Simulation summary

| crystal | symmetry | case | functional | remark | result |
|---|---|---|---|---|---|
| an intermediate of the gas-phase ligand exchange ScCl3 + BH3 → ScHCl2 + BH2Cl | - | singlet, with both the old and the new bonds | r²SCAN-D4//ωB97X-D3(BJ) | not checked against measurements | ΔH_298 with respect to the isolated reactants -123.8 kJ mol⁻¹ |
| Ge–Si bond cleavage in GeH$_2$(OH)-SiH$_3$ (a cluster model of SiGe) by HF$_2$⁻ in aqueous solution | - | 3 further explicit waters, etchant at 1 mol/L, an alternative to the lowest path found, associative path | ωB97M-V/C-PCM//B3LYP-D4 | this method missed its lab check; ωB97M-V's barriers for Ge and SiGe are far above those from measured etch rates | free energy of activation ΔG$_{act}$ (25 °C, max. rise from reactants or any prior minimum) 144.6 kJ mol⁻¹ |
| S adatom on clean Ru(0001) | - | coverage 0.99 per nm² | r²SCAN+rVV10 | this method missed its lab check | adsorption energy, defined as E(adsorbate/surface) − E(surface) − E(free adsorbate) -6.03 eV |
| tetragonal HfO$_2$ in P42/nmc with Ta at 12.5% of the cation sites and cation vacancies at 3.12% of the cation sites for charge neutrality | - | stress-free, one quasi-random Hf27Ta4O64 cell | DFT-PBEsol | the same calculation in r2SCAN+rVV10 missed its lab check; the tetragonal cell is distorted, and is tetragonal only on average; linear only in small fields | direction-averaged clamped-strain static permittivity 40.6; minimum principal value of the static relative permittivity tensor at fixed strain 23.5; intermediate principal value of the clamped static dielectric tensor 40.9; largest principal low-frequency dielectric constant, clamped (fixed strain) 57.4 |
| gaseous Mo(CO)2(NH3) | - | name: amminedicarbonylmolybdenum | binary-encounter-Bethe (BEB) theory on Hartree-Fock orbitals with an ωB97M-V threshold | not checked against measurements; Hartree-Fock's electronic state may differ from DFT's; a ground state's spin is unsure | total electron impact ionisation cross-section at 50 eV 15.9 Å²; total electron impact ionisation cross-section at 70 eV 16.7 Å²; total electron impact ionisation cross-section at 100 eV 16.3 Å²; total electron impact ionisation cross-section at 200 eV 13.1 Å²; total electron impact ionisation cross-section at 500 eV 7.82 Å²; total electron impact ionisation cross-section at 1000 eV 4.78 Å² |
| H interstitial in amorphous In-Ga-O (In:Ga = 1:5) | - | 180-atom sample no. 6 | DD-PBE0 | a learned potential made the glass; the activation energy is too high, to judge by measurements | long-range migration enthalpy E$_m$ from the ground-state site, q = +1 1.65 eV |
| YF3(010) | - | ligand transfer F* + AlCl(CH3)2 → CH3* + AlFCl(CH3), which hands CH3 to a top Y atom (originally bonded to 8 F), 1.66 nm² cell | transition-state theory on HSE06-D3(BJ)//r²SCAN+rVV10 | r2SCAN+rVV10 missed its lab check on barriers; a higher saddle may lie on the way; a lower path may exist; the products lie above the transition state | log10(rate/s⁻¹) per free site, from the gas at 1 Torr and 350 °C -0.2; log10 of the kinetic constant in s⁻¹ for the adsorbed molecule passing over the barrier at 150 °C -5.3; log10 of the kinetic constant in s⁻¹ for the adsorbed molecule passing over the barrier at 250 °C -1.9; log10 of the kinetic constant in s⁻¹ for the adsorbed molecule passing over the barrier at 350 °C 0.3 |
| isolated Xe⁰–Cs⁰ atom pair | - | lowest electronic state found, head-on collision, by centre-of-mass energy | scalar-relativistic r²SCAN | not checked against measurements | distance of closest approach at 1 eV 2.958 Å; distance of closest approach at 3 eV 2.596 Å; distance of closest approach at 10 eV 2.184 Å; distance of closest approach at 30 eV 1.803 Å; distance of closest approach at 100 eV 1.384 Å; distance of closest approach at 300 eV 1.049 Å |
| the gas-phase dissociative electron attachment e⁻ + InCl2(NHtBu) → InCl2 + NHtBu⁻ | - | - | PBE0-D3(BJ)//ωB97X-D3(BJ) | not checked against measurements | thermochemical onset at 0 K 1.97 eV |
| methyl-functionalized amorphous SiO$_2$ representing SiOCH (Si-CH$_3$ density 2.8 nm⁻², OH density 1.4 nm⁻²) after the surface reaction O-H* + MoF$_6$ → O-MoF$_5$* + HF | - | H2 adsorbed, 1.45 nm² cell | transition-state theory on rev-vdW-DF2//r²SCAN+rVV10 | not checked against measurements; one patch of a glass that a learned potential made; the slab may have a lower form | Arrhenius activation energy of molecular desorption at 250 °C 0.02 eV; log10 k$_{des}$ (k$_{des}$ in s⁻¹) for desorption of the intact molecule at 150 °C 12.1; log10 k$_{des}$ (k$_{des}$ in s⁻¹) for desorption of the intact molecule at 250 °C 12.2; log10 k$_{des}$ (k$_{des}$ in s⁻¹) for desorption of the intact molecule at 350 °C 12.2; log10 k$_{des}$ (k$_{des}$ in s⁻¹) for desorption of the intact molecule at 450 °C 12.2 |
| isolated Ni⁰–Pd⁰ atom pair | - | lowest electronic state found, relative to the separate atoms | scalar-relativistic PBE0 | not checked against measurements | interaction potential at an internuclear distance of 1.3 Å 29.70 eV; interaction potential at an internuclear distance of 1.4 Å 17.97 eV; interaction potential at an internuclear distance of 1.5 Å 10.40 eV; interaction potential at an internuclear distance of 1.6 Å 5.534 eV; interaction potential at an internuclear distance of 1.8 Å 0.626 eV; interaction potential at an internuclear distance of 2 Å -1.139 eV |
| one Cl atom replacing one O atom in a-InGaZnO$_4$ cooled at a rate of 270 K ps⁻¹ | - | at an O site originally bonded to Zn at 1.87 Å, Zn at 1.98 Å, In at 2.08 Å, In at 2.22 Å, Fermi level at the conduction band minimum, against ½Cl2 and ½O2 | HISS | a learned potential made the glass; not checked against measurements; one site in one model; includes a lasting rearrangement of the glass | E^f (q = +1) 2.06 eV; E^f (q = -1) 2.37 eV |
| wurtzite BeO | P63mc | interstitial B | DFT-r2SCAN | - | nearest-neighbor B-O distance (charge state +1) 1.22 Å; nearest-neighbor B-O distance (charge state 0) 1.28 Å; nearest-neighbor B-O distance (charge state -1) 1.38 Å; nearest-neighbor B-O distance (charge state -3) 1.50 Å |
| copper | Fm$\bar{3}$m | Pt substituting for Cu at an intrinsic stacking fault (ISF) on (111) | RPBE on r²SCAN geometries | not checked against measurements | E$_{seg}$ at the site nearest the fault plane, negative for binding 0.009 eV; ΔE$_{seg}$ (most favorable site near the fault, negative = segregation favored) -0.005 eV |
| chlorine-terminated Si(001)-2×1 surface | - | reaction Ge2H6(g) + Cl* → GeH3* + GeH3Cl(g) (exchange with a surface group; the two bonds swap partners) at a surface Si atom, 2.36 nm² cell | RPBE//r²SCAN+rVV10 | not checked against measurements; other bonds change too; the product isn't quite the equation's | reverse barrier from the adsorbed products 0.60 eV |
| the gas-phase ion-pair formation e⁻ + WO2(OMe) → WO2⁻ + OCH3⁺ (rearranged) + e⁻ | - | - | r²SCAN-D4//ωB97X-D3(BJ) | not checked against measurements | thermochemical onset at 0 K 10.17 eV |
| the gas-phase dissociative electron attachment e⁻ + SeCl(OiPr) → Se(OiPr)⁻ + Cl | - | - | PBE0-D3(BJ)//ωB97X-D3(BJ) | not checked against measurements | thermochemical onset at 0 K 0.93 eV |
| amorphous In-Ga-Zn-O (In:Ga:Zn = 3:1:1) | - | O atom (of a hydroxyl; neighbours In at 2.12 Å (which has 7 O), In at 2.18 Å (6 O); H at 0.992 Å; 0.99 Å from the defect) at interstitial H (charge +1; as a hydroxyl; nearest metals In at 2.4 Å, In at 2.8 Å, Zn at 2.8 Å, In at 2.8 Å and In at 2.9 Å), 1 eV broadening, energy scale calibrated to ZnO's measured peak | LAK with a full core hole on r²SCAN geometries | not checked against measurements; a learned potential made the glass | O K-edge XANES peak height (absolute cross section, peak 1 of 4) 0.74 Mb; cross section at the 2nd of 4 maxima in the O K-edge NEXAFS 0.79 Mb; O K-edge NEXAFS cross section at the 3rd of 4 maxima 0.98 Mb; O K-edge XAS peak cross-section (peak 4 of 4) 0.87 Mb |
| initially bare Ag(111), after adsorbing 6.9 I per nm² | - | reaction 1/2 I2(g) → I(surface), 0.86 nm² cell | RPBE//r²SCAN+rVV10 | r2SCAN+rVV10 missed its lab check; a rebuilt layer, which a real surface needn't reach | avg. reaction energy, zero to current coverage -0.65 eV; coverage-averaged reaction energy, 4.6 nm⁻² → this coverage 0.03 eV |
| Ge in place of one Mo atom 2.3 Å below the stepped Mo(321) surface | - | - | BEEF-vdW on rescaled rev-vdW-DF2 geometries | the same calculation in rev-vdW-DF2 missed its lab check on pure metals | Ge-for-Mo substitution energy vs. solid germanium and molybdenum 0.25 eV; ΔE$_{seg}$ (this site minus the equivalent site at 4.0 Å depth) 0.09 eV |
| 2H-aluminum nitride | - | Cl incorporated on the N sublattice (ClN), charge -1, spin 1/2, about Cs symmetry, nucleus: Al with 4 N at 1.92 to 2.03 Å, 2.69 Å from the atom with the most spin | DFT-HSE06 | the isotropic part lacks core polarization | ²⁷Al isotropic hyperfine coupling constant -27.7 MHz; axial part b of the aluminum-27 hyperfine interaction (A∥ = A$_{iso}$ + 2b) -2.45 MHz |
| monoclinic HfO2 | P21/c | C on O's site next to F on O's site, charge +2, spin 1/2, on the O site with 3 Hf at a mean 2.08 Å and the O site with 3 Hf at a mean 2.08 Å, about C1 symmetry, nucleus: O with 4 Hf at 2.09 to 2.23 Å, 2.68 Å from the atom with the most spin | PBEsol on HSE06 geometries | - | ¹⁷O A$_{iso}$ -4.64 MHz; anisotropic part b of the ¹⁷O hyperfine interaction (A∥ = a$_{iso}$ + 2b) -2.19 MHz; electric quadrupole interaction constant eQV_zz/h of O-17 -0.87 MHz; ∫(ρ↑ − ρ↓) dV over the atom's Voronoi cell 0.016 electrons |
| amorphous In-Ga-Zn oxide (In:Ga:Zn = 4:2:3) | - | In atom (neighbours O at 2.06, 2.11, 2.17, 2.20 and 2.29 Å; nearest metal In at 3.18 Å), defect-free, quenched sample 5 | HSE06 ΔSCF on r²SCAN geometries | not checked against measurements; a learned potential made the glass | In 3d core-level binding energy shift relative to the In average in the defect-free film 0.13 eV |
| amorphous ternary oxide containing gallium and zinc in a mole ratio of 1 to 5 | - | O atom (bonded to 4 Zn; 3.39 Å from the defect) at interstitial H (charge -1; as a hydroxyl; nearest metals Zn at 2.4 Å, Zn at 2.4 Å, Zn at 2.6 Å, Zn at 2.6 Å and Zn at 2.7 Å) | HSE06 on r²SCAN geometries | such values missed their lab check; a learned potential made the glass; metals trap two of the electrons, and in HSE06 such forms are almost never as stable as charge +1; includes a lasting rearrangement of the glass | ¹⁷O quadrupole coupling constant (C_Q) 4.59 MHz |